Computed values

Compound, Symmetry, Case, Functional, Result
In2AlP2Sb, Imm2, -, DFT-PBEsol, longest distance from In to its first shell of neighbours 2.755 Å
InAlSb2, Pmn21, -, DFT-PBEsol, longest distance from In to its first shell of neighbours 2.821 Å
InAl5N6, Cm, -1.2% biaxial strain in the (100) plane, DFT (r2SCAN), longest distance from In to its first shell of neighbours 2.114 Å; strain normal to the (100) plane 0.910 %
AlAs₄In₆Sb₃, Imm2, biaxially strained by -1% in the (001) plane, DFT (LDA), longest distance from In to its first shell of neighbours 2.758 Å; strain normal to the (001) plane 1.137 %
ordered In₀.₆₂₅Ga₀.₃₇₅P₀.₃₇₅Sb₀.₆₂₅, Pm, biaxially strained by -1.2% in the (100) plane, DFT (r2SCAN), longest distance from In to its first shell of neighbours 2.840 Å; strain normal to the (100) plane 0.994 %
ordered In₀.₄Ga₀.₆P₀.₈As₀.₂, Imm2, -, DFT-PBE, longest distance from In to its first shell of neighbours 2.557 Å
In3P2As, C222, +1% uniaxial strain along [010], DFT-PBE, longest distance from In to its first shell of neighbours 2.660 Å; mean transverse strain -0.338 %
ordered In₀.₅Ga₀.₅As₀.₇₅Sb₀.₂₅, Cm, biaxially strained by -1.5% in the (001) plane, DFT-PBEsol, longest distance from In to its first shell of neighbours 2.769 Å; strain normal to the (001) plane 1.277 %
lanthanum copper indium oxide LaCu₂InO₄, C2/m, biaxially strained by +2% in the (001) plane, DFT-PBE, longest distance from In to its first shell of neighbours 2.322 Å; strain normal to the (001) plane -2.407 %
niobium cobalt indium sulfide Nb₂CoInS₂, Pm, biaxially strained by +1.5% in the (001) plane, DFT-PBE, longest distance from In to its first shell of neighbours 2.913 Å; strain normal to the (001) plane -1.327 %
In3GaN4, Cm, -2.4% biaxial strain in the (001) plane, DFT-PBE, longest distance from In to its first shell of neighbours 2.214 Å; strain normal to the (001) plane 2.090 %
In8SeS4Te3, Cmm2, -1.5% uniaxial strain along [001], DFT-PBEsol, longest distance from In to its first shell of neighbours 4.226 Å; mean transverse strain 0.326 %